First-principles data

When the reaction Co(CH2CHCH2)(CO)3* → Co(CH2CHCH)(CO)3* + H* on Si-terminated CoSi2(111) precovered with 2.7 N(CH3)2 per nm² (1.49 nm² cell) is calculated with harmonic transition-state theory on RPBE//rev-vdW-DF2 (remark: any barrier to entering the layer is left out; may be too fast, as any rise to the separated fragments isn't counted), the log10 of the probability of reaction per impinging gas molecule at 300 °C, provided the layer does not block it is -18.9.
We ran r²SCAN+rVV10 on the reaction PdBr2* → Pd vacancy + PdBr2(g) at a top Pd atom (originally bonded to 4 Cl) on α-PdCl2 (110) surface (1.55 nm² cell) (remark: not checked against measurements; another spin state is close in energy) and found that its E_des(etch product) is 5.24 eV.
We ran HSE06 on r²SCAN geometries on an In atom (bonded to 6 O; 3.56 Å from the defect) at an O vacancy holding two H (charge +2; as one H on metal and a hydroxyl; the missing O was bonded to 3 In and 1 Zn; nearest metals Zn at 1.8 Å, In at 2.2 Å, In at 2.3 Å, In at 2.8 Å and In at 3.0 Å) in a-In-Zn-O (cation ratio In:Zn = 1:1) (remark: such values missed their lab check, which had only other elements; a learned potential made the glass) and found that its ¹¹⁵In quadrupole coupling C_Q (eQV_zz/h) is 250 MHz.
When the reaction Ru(C6H6)(chd)(g) + 3/2 HCHO(g) → Ru(s) + C6H6(g) + 3 C2H2(g) + 3/2 CO(g) + 5/2 H2(g) (chd: 1,3-cyclohexadiene) is calculated with r²SCAN+rVV10//rev-vdW-DF2 (remark: this method missed its lab check, putting depositions too far uphill), the ΔEel for the reaction is 7.27 eV, the ΔG at 200 °C with each gas at 1 bar is 2.57 eV, the ΔG at 300 °C with each gas at 1 bar is 1.75 eV and the ΔG at 400 °C with each gas at 1 bar is 0.92 eV.
We ran r2SCAN on Al-doped CdTe (F-43m, 2.3×10²⁰ cm⁻³, 1.56% of Cd sites substituted) (periodic array of neutral dopants, at the undoped r2SCAN+rVV10 lattice, no spin-orbit coupling) (remark: not checked against measurements) and found that its M_rms·V_cell for dopant scattering of electrons (q = 0.42 Å⁻¹, states 0.82 eV from Ec) is 160 eV Å³.
When wurtzite GaN with Zn on 25% of the cation sites and Ge on 25% of the cation sites (stress-free, one quasi-random Ga24Zn12Ge12N48 cell, lowest unconstrained path found for polarization reversal in 48 formula units) is calculated with HSE06 on r²SCAN+rVV10 geometries (remark: not checked against measurements), the ΔEsw (switching barrier) is 108.5 meV per formula unit.
We ran r²SCAN-D4/SMD//B3LYP-D4 on hydrolytic Si–Si scission of Si(OH)3-Si(SiH3)(GeH3)2, a cluster model for SiGe, in water (3 further explicit waters, in pure water, associative path) (remark: this method missed its lab check) and found that its effective activation Gibbs energy at 25 °C (maximum rise above the lowest preceding minimum, reactants included) is 71.1 kJ/mol and its decadic logarithm of the Eyring–Polanyi rate per bond in s⁻¹ at 25 °C in neat water is 0.3.
When niobium incorporated on the germanium sublattice (NbGe) in tetragonal GeO2 (in its lowest form at each charge) is calculated with DD-r²SCAN (remark: not checked against measurements), the charge-state transition level (1+/0) referenced to the VBM is 3.44 eV, the pressure coefficient of ε(+1/0) − EV is 5 meV/GPa and the ∂(E_CBM − ε(+1/0))/∂P is 47 meV/GPa.
When an extra H atom in amorphous Ti42C17N41 (mean over cells, at the most stable site) is calculated with r2SCAN (remark: a learned potential made the glass), the H–host nearest-neighbor distance is 1.07 Å and the hydrogen coordination number is 1.3.
We ran binary-encounter-Bethe (BEB) theory on G0W0 levels//ωB97X-D3(BJ) on gaseous As(vinyl) (name: vinylarsenic) (remark: not checked against measurements) and found that its electron energy at which the ionization cross section peaks is 62 eV.
We ran optB88-vdW//rev-vdW-DF2 on the reaction Ni(dmap)2(g) → Ni(s) + 3 C(s) + CO2(g) + N2(g) + 6 CH4(g) (dmap: 1-dimethylamino-2-propoxide) (remark: this method missed its lab check, putting depositions too far uphill) and found that its ΔEel for the reaction is -3.25 eV, its ΔG at 200 °C with each gas at 1 bar is -8.90 eV, its ΔG at 300 °C with each gas at 1 bar is -9.94 eV and its ΔG at 400 °C with each gas at 1 bar is -10.97 eV.
When F bound to the Ru vacancy in Ru-Ti compound RuTi [Pm-3m, no. 221] (F next to 1 Ru and 4 Ti, including the vacancy's formation, F taken from HF with release of H2, removed Ru referred to the pure element) is calculated with r2SCAN (remark: not checked against measurements), the E_sol (no ZPE) is 2.76 eV and the zero-point-corrected energy of solution ΔE_sol is 2.70 eV.